Calculated properties

subsurface B_i below the stepped Ru(10-15) surface, 1.0 B/nm², most stable site at a depth of 2.15–4.3 Å by rev-vdW-DF2 (remark: this method missed its lab check on pure metals) => absorption energy of B relative to BH₃(g) − 3/2 H₂(g) (negative = exothermic) -0.10 eV, relative energy vs. surface B 1.75 eV
subsurface interstitial B under the Ni-terminated δ-Ni2Si(100) surface, axes b < a < c, 1.9 B atoms/nm², most stable site 2.15 to 4.3 Å deep by BEEF-vdW on rescaled rev-vdW-DF2 geometries (remark: the same calculation in rev-vdW-DF2 missed its lab check on pure metals; the clean slab may be magnetic; a host atom moved far off its site; metastable, as a structure with a displaced host atom lies lower) => absorption energy of B relative to BH₃(g) − 3/2 H₂(g) (negative = exothermic) 0.83 eV
S at a subsurface interstitial site of the Si/Ti-terminated Ti₅Si₃(0001) surface, 2.1 S/nm², most stable site at a depth of 2.15–4.3 Å by rev-vdW-DF2 (remark: this method missed its lab check on pure metals) => energy of absorption of sulfur with respect to gaseous H₂S minus H₂ (negative when exothermic) -3.21 eV, relative energy vs. surface S -0.03 eV